Task: estimate the r2SCAN+rVV10 shifted to the HSE06 gap result for Ba2Mg2Sb2O (space group P6_3/mmc, no. 194).
Answer: n(E ⊥ c) at 589 nm 3.63 and RI at 589 nm (along c) 2.96

Task: estimate the r2SCAN shifted to the HSE06 gap + spin-orbit coupling result for Cs2PdPo2 (space group Immm, no. 71).
Answer: na(589 nm) 2.90, nb(589 nm) 2.83 and RI at 589 nm (along c) 2.34

Q: What does r2SCAN+rVV10 shifted to the HSE06 gap give for C4H3N3O (space group Pna21)?
A: The na(589 nm) is 2.16, the nb(589 nm) is 1.78 and the RI at 589 nm (along c) is 1.60.

Q: What does r2SCAN+rVV10 shifted to the HSE06 gap give for Rb2GeS3 (space group C2/m)?
A: The nb(589 nm) is 1.93, the principal refractive index at 589 nm (10° from a) is 2.04 and the n (λ = 589 nm, E nearly ⊥ ab) is 2.05.